We ran r2SCAN on triclinic barium nickel iridium fluoride Ba7NiIr8F48 [P1] (remark: the magnetic order is undecided) and found that its net spin moment is 0.2 μ_B/atom.
We ran r2SCAN on the (211) face of orthorhombic Sr5CuIn2 intermetallic [Ima2] and found that its ΔE_ads of undissociated NH3 at the r²SCAN level is -0.77 eV.
When tetragonal Ca3Ga2 intermetallic [P4_2/mnm] (elements: metals) is calculated with r2SCAN, the formation energy E_f of the most favorable swap defect between two different elements is 1.07 eV.
We ran r2SCAN on tetragonal barium copper tantalum oxide Ba2CuTa3O10 [P4/mmm] and found that its mass density is 6.81 g/cm3, its E_hull (compound itself excluded from the hull) is 80 meV atom⁻¹ and its E_coh is 6.72 eV/atom.
We ran r2SCAN+rVV10 on rhombohedral Sc2Mn3Te3O18 [R32] and found that its volume per atom is 11 Å3/atom.
When Re3Ir4 [P63/m] is calculated with r2SCAN, the mass density is 22.03 g/cm3, the E_hull (compound itself excluded from the hull) is 50 meV atom⁻¹, the E_coh is 7.54 eV/atom and the total density of states (TDOS) at E_F is 0.72 per eV per atom.
We ran HSE06 on triclinic titanium tantalum oxide TiTa2O7 [P-1] and found that its computed min. direct gap is 4.02 eV and its mass density is 6.54 g/cm3.
We ran r2SCAN on tetragonal Ta3NbO20As4 [P4] and found that its volume per atom is 12 Å3/atom.
When orthorhombic palladium tin sulfide PdSnS [Pca2_1] is calculated with r2SCAN+rVV10, the mass density is 7.36 g/cm3, the E_hull (compound itself excluded from the hull) is -32 meV atom⁻¹ and the E_coh is 4.23 eV/atom.
When Sr2Ca3V3O13 [P63/m] is calculated with r2SCAN+U, the computed energy gap is 2.0 eV.
We ran r2SCAN on Pt4CuB2 [P-3m1] and found that its net spin moment is 0.0 μ_B/atom.
When tetragonal cesium scandium carbide CsSc19C14 [I4/m] is calculated with r2SCAN, the mass density is 3.55 g/cm3, the E_hull (compound itself excluded from the hull) is 88 meV atom⁻¹, the E_coh is 5.94 eV/atom and the total density of states (TDOS) at E_F is 0.04 per eV per atom.
When orthorhombic CsZr8W60Bi8 intermetallic [Cmmm] is calculated with r2SCAN+rVV10, the volume per atom is 19 Å3/atom.
We ran HSE06, as a correction to r2SCAN+rVV10 on the (001) surface of Hg2SO3F4 [P21] and found that its HSE06 ionisation potential (IP) for the lowest-energy facet is 9.29 eV and its depth of the HSE06 conduction band minimum below the vacuum level is 6.69 eV.
We ran PBEsol on orthorhombic La2CoCu2 intermetallic [Cmcm] and found that its net spin moment is 0.0 μ_B/atom.
We ran r2SCAN on tetragonal Ni3Hg2Al2 intermetallic [I4/mmm] and found that its mass density is 10.50 g/cm3, its E_coh is 3.44 eV/atom and its total density of states (TDOS) at E_F is 0.402 per eV per atom.